{"formula": "Sc4Pd2AgAu", "sg": "R-3m", "xc": "DFT (r2SCAN)", "ρλ figure of merit along the worst transport axis [×10⁻¹⁶ Ω m²]": 10.3}
{"formula": "NbV2S6", "sg": "C2/m", "xc": "r2SCAN+rVV10", "ρλ figure of merit along the worst transport axis [×10⁻¹⁶ Ω m²]": 196, "spin polarization P of the electric current [%]": -23}
{"formula": "Sc3FeAl3Si2", "sg": "P-62m", "xc": "DFT (r2SCAN)", "ρλ figure of merit along the worst transport axis [×10⁻¹⁶ Ω m²]": 129}
{"formula": "YTaIr", "sg": "Imma", "xc": "DFT (r2SCAN)", "ρλ figure of merit along the worst transport axis [×10⁻¹⁶ Ω m²]": 15.9}
{"formula": "HfNbNi14", "sg": "P4/mmm", "xc": "DFT (r2SCAN)", "ρλ figure of merit along the worst transport axis [×10⁻¹⁶ Ω m²]": 27.6, "spin polarization P of the electric current [%]": 38}
{"formula": "LaRh4Cu", "sg": "P-6m2", "xc": "DFT (r2SCAN)", "ρλ figure of merit along the worst transport axis [×10⁻¹⁶ Ω m²]": 16.6}
{"formula": "Ni2RuSe4", "sg": "P-1", "xc": "DFT (r2SCAN)", "ρλ figure of merit along the worst transport axis [×10⁻¹⁶ Ω m²]": 29.1}
{"formula": "CaRhIrGe2", "sg": "I-4m2", "xc": "DFT (r2SCAN)", "ρλ figure of merit along the worst transport axis [×10⁻¹⁶ Ω m²]": 22.5}
{"formula": "Ti2ZnSb3", "sg": "P-4m2", "xc": "DFT (r2SCAN)", "ρλ figure of merit along the worst transport axis [×10⁻¹⁶ Ω m²]": 48.6}
{"formula": "Mg2Pd5InSi2", "sg": "P4/mbm", "xc": "DFT (r2SCAN)", "ρλ figure of merit along the worst transport axis [×10⁻¹⁶ Ω m²]": 23.3}
{"formula": "CaBiFe2O6", "sg": "I4mm", "xc": "r2SCAN+U", "ρλ figure of merit along the worst transport axis [×10⁻¹⁶ Ω m²]": 542}
{"formula": "Ho6MnBi2", "sg": "P-62m", "xc": "r2SCAN+rVV10", "ρλ figure of merit along the worst transport axis [×10⁻¹⁶ Ω m²]": 93.7, "spin polarization P of the electric current [%]": 52}
{"formula": "CaRhPt", "sg": "Imma", "xc": "DFT (r2SCAN)", "ρλ figure of merit along the worst transport axis [×10⁻¹⁶ Ω m²]": 14.7}
{"formula": "SrPdAs", "sg": "P-6m2", "xc": "DFT (r2SCAN)", "ρλ figure of merit along the worst transport axis [×10⁻¹⁶ Ω m²]": 575}
{"formula": "Tb2Rh3Sn5", "sg": "Cmc2_1", "xc": "DFT (r2SCAN)", "ρλ figure of merit along the worst transport axis [×10⁻¹⁶ Ω m²]": 96.2}
{"formula": "Pd5Pt2Ga3", "sg": "C2/m", "xc": "DFT (r2SCAN)", "ρλ figure of merit along the worst transport axis [×10⁻¹⁶ Ω m²]": 32.8}
{"formula": "Hf2GeSi", "sg": "Amm2", "xc": "DFT (r2SCAN)", "ρλ figure of merit along the worst transport axis [×10⁻¹⁶ Ω m²]": 28.7}
{"formula": "Ni3Pd3S8", "sg": "R-3m", "xc": "DFT (r2SCAN)", "ρλ figure of merit along the worst transport axis [×10⁻¹⁶ Ω m²]": 24.3, "spin polarization P of the electric current [%]": 38}
{"formula": "Mn4P3", "sg": "C2/m", "xc": "DFT (r2SCAN)", "ρλ figure of merit along the worst transport axis [×10⁻¹⁶ Ω m²]": 41.8}
{"formula": "CsSn4O8", "sg": "I4/m", "xc": "DFT (r2SCAN)", "ρλ figure of merit along the worst transport axis [×10⁻¹⁶ Ω m²]": 78.2}
{"formula": "Sr3Pt3In", "sg": "C2/m", "xc": "DFT (r2SCAN)", "ρλ figure of merit along the worst transport axis [×10⁻¹⁶ Ω m²]": 40.3}
{"formula": "Ca2In3Sn4", "sg": "C2/m", "xc": "DFT (r2SCAN)", "ρλ figure of merit along the worst transport axis [×10⁻¹⁶ Ω m²]": 19.5}
{"formula": "NiPd14Zn", "sg": "Amm2", "xc": "DFT (r2SCAN)", "ρλ figure of merit along the worst transport axis [×10⁻¹⁶ Ω m²]": 14.2, "spin polarization P of the electric current [%]": 21}
{"formula": "RuPd7Pt4", "sg": "P-3m1", "xc": "DFT (r2SCAN)", "ρλ figure of merit along the worst transport axis [×10⁻¹⁶ Ω m²]": 13.2, "spin polarization P of the electric current [%]": -1}